Calculated properties

Calculations on the bond-breaking step MoO2Br2* → MoO2Br* + Br* on zinc-precovered molybdenum (110), 14.3 Zn nm⁻² (slab area 1.12 × 10⁻¹⁴ cm² per cell) with harmonic transition-state theory on RPBE//rev-vdW-DF2 (remark: the barrier may be far too high, as the path may not begin at the reactant's lowest pose; DFT didn't follow the whole path; may be too fast, as any rise to the separated fragments isn't counted) yield a log10 of the forward rate constant in s⁻¹ at 200 °C of 10.0, a log10 of the forward rate constant in s⁻¹ at 300 °C of 10.5, a log10 of the forward rate constant in s⁻¹ at 400 °C of 10.8 and a log10 of the reactive sticking coefficient at 300 °C of -7.8.
With harmonic transition-state theory on optB88-vdW//rev-vdW-DF2, we obtain for the CCHCH2CCCHCHC* fragmentation step giving CCH2CHC* + CCHCHC* on an Ru(0001) slab (remark: the same calculation in rev-vdW-DF2 missed its lab check on barriers; close to its periodic image, so may depend on the cell's size) a log10 of the forward rate constant in s⁻¹ at 200 °C of 4.1, a log10 of the forward rate constant in s⁻¹ at 300 °C of 5.7, a log10 of the forward rate constant in s⁻¹ at 400 °C of 6.8 and a log₁₀(k_−1/s⁻¹), reverse step, per site with θ = 1 for each reacting adsorbate, T = 300 °C of 1.2.
Calculations on the reaction Pt(CH3C(O)CHC(CH2)O)(acac)* → Pt(acac)* + CH3C(O)CHC(CH2)O* on Si-terminated PtSi(011) (axes b < a < c) (acac: acetylacetonate) with harmonic transition-state theory on RPBE//rev-vdW-DF2 (remark: the barrier may be far too high, as the path may not begin at the reactant's lowest pose) yield a log10 of the forward rate constant in s⁻¹ at 200 °C of 7.7, a log10 of the forward rate constant in s⁻¹ at 300 °C of 8.8, a log10 of the forward rate constant in s⁻¹ at 400 °C of 9.5 and a log₁₀(k_−1/s⁻¹), reverse step, per site with θ = 1 for each reacting adsorbate, T = 300 °C of 4.9.
With harmonic transition-state theory on rev-vdW-DF2, we obtain for Ti(NH2)Cl4* → Ti(NH2)Cl3* + Cl* on N/Ti-terminated TiN(100) (remark: this method missed its lab check on barriers) a log10 of the forward rate constant in s⁻¹ at 200 °C of 5.4, a log10 of the forward rate constant in s⁻¹ at 300 °C of 6.7, a log10 of the forward rate constant in s⁻¹ at 400 °C of 7.6 and a log₁₀(k_−1/s⁻¹), reverse step, per site with θ = 1 for each reacting adsorbate, T = 300 °C of 0.2.
Calculations on the reaction Al(Me-amd)I* → AlI* + Me-amd* on Al-terminated θ-CuAl2(001) (Me-amd: N,N'-dimethylacetamidinate) with harmonic transition-state theory on optB88-vdW//rev-vdW-DF2 (remark: the same calculation in rev-vdW-DF2 missed its lab check on barriers) yield a log10 of the forward rate constant in s⁻¹ at 200 °C of 8.3, a log10 of the forward rate constant in s⁻¹ at 300 °C of 9.3, a log10 of the forward rate constant in s⁻¹ at 400 °C of 10.0 and a log₁₀(k_−1/s⁻¹), reverse step, per site with θ = 1 for each reacting adsorbate, T = 300 °C of 10.4.
With harmonic transition-state theory on RPBE//rev-vdW-DF2, we obtain for the bond-breaking step RhCl(CO)2* → Rh(CO)2* + Cl* on hydrogen-precovered rhodium (111), 6.0 H nm⁻² (slab area 1.01 × 10⁻¹⁴ cm² per cell) (remark: may be too fast, as any rise to the separated fragments isn't counted) a log10 of the forward rate constant in s⁻¹ at 200 °C of 10.0, a log10 of the forward rate constant in s⁻¹ at 300 °C of 10.4, a log10 of the forward rate constant in s⁻¹ at 400 °C of 10.7 and a log₁₀ of the reaction probability per gas-surface collision at 300 °C, without blocking by the layer of 0.0.
Calculations on the reaction cyclo[CH2CH2CH2CHCHCH]* → chd* + H* on Si-terminated tetragonal MoSi2(112) (chd: 1,3-cyclohexadiene) with harmonic transition-state theory on rev-vdW-DF2 (remark: this method missed its lab check on barriers; the barrier may be too low, as DFT didn't follow the whole path) yield a log10 of the forward rate constant in s⁻¹ at 200 °C of 5.7, a log10 of the forward rate constant in s⁻¹ at 300 °C of 7.1, a log10 of the forward rate constant in s⁻¹ at 400 °C of 8.2 and a log₁₀(k_−1/s⁻¹), reverse step, per site with θ = 1 for each reacting adsorbate, T = 300 °C of 3.5.
With harmonic transition-state theory on optB88-vdW//rev-vdW-DF2, we obtain for Al(CH3CH(CH2)CH3)2F* → Al(CH3CH(CH2)CH3)2* + F* on the Al-terminated Al3Ti(110) surface (remark: the same calculation in rev-vdW-DF2 missed its lab check on barriers; only an estimate, as no saddle converged) a log10 of the forward rate constant in s⁻¹ at 200 °C of 7.5, a log10 of the forward rate constant in s⁻¹ at 300 °C of 8.5, a log10 of the forward rate constant in s⁻¹ at 400 °C of 9.2, a log₁₀(k_−1/s⁻¹), reverse step, per site with θ = 1 for each reacting adsorbate, T = 300 °C of 10.8 and a log10 of the reactive sticking coefficient at 300 °C of 0.0.
With harmonic transition-state theory on rev-vdW-DF2, we obtain for the reaction Mo(N(CH3)2)2(NH3)* → Mo(N(CH3)2)(NH3)* + N(CH3)2* on Mo/N-terminated β-Mo2N(001) (remark: this method missed its lab check on barriers) a log10 of the forward rate constant in s⁻¹ at 200 °C of 2.1, a log10 of the forward rate constant in s⁻¹ at 300 °C of 4.1, a log10 of the forward rate constant in s⁻¹ at 400 °C of 5.5 and a log₁₀(k_−1/s⁻¹), reverse step, per site with θ = 1 for each reacting adsorbate, T = 300 °C of 10.0.
Calculations on the surface reaction Nb(N(CH3)2)4(ads) → Nb(N(CH3)2)3(ads) + N(CH3)2(ads) on NbSi2(10-12) with Si termination with harmonic transition-state theory on r2SCAN+rVV10//rev-vdW-DF2 (remark: the same calculation in rev-vdW-DF2 missed its lab check on barriers) yield a log10 of the forward rate constant in s⁻¹ at 200 °C of 9.2, a log10 of the forward rate constant in s⁻¹ at 300 °C of 9.9, a log10 of the forward rate constant in s⁻¹ at 400 °C of 10.3 and a log₁₀(k_−1/s⁻¹), reverse step, per site with θ = 1 for each reacting adsorbate, T = 300 °C of -9.6.
With harmonic transition-state theory on optB88-vdW//rev-vdW-DF2, we obtain for CH3CH(CH2)OH* → CH3C(CH2)OH* + H* on Cu(111) (remark: the same calculation in rev-vdW-DF2 missed its lab check on barriers) a log10 of the forward rate constant in s⁻¹ at 200 °C of 5.4, a log10 of the forward rate constant in s⁻¹ at 300 °C of 6.9, a log10 of the forward rate constant in s⁻¹ at 400 °C of 7.9 and a log₁₀(k_−1/s⁻¹), reverse step, per site with θ = 1 for each reacting adsorbate, T = 300 °C of 4.4.
With harmonic transition-state theory on r2SCAN+rVV10//rev-vdW-DF2, we obtain for NH3* + Br* → NH2* + HBr* on Si-terminated C54-TiSi2(111) (remark: the same calculation in rev-vdW-DF2 missed its lab check on barriers) a lg(k_f/s⁻¹) at 200 °C, site-normalised, unit coverages of 1.3, a lg(k_f/s⁻¹) at 300 °C, site-normalised, unit coverages of 3.3, a lg(k_f/s⁻¹) at 400 °C, site-normalised, unit coverages of 4.7 and a log₁₀(k_−1/s⁻¹), reverse step, per site with θ = 1 for each reacting adsorbate, T = 300 °C of 9.4.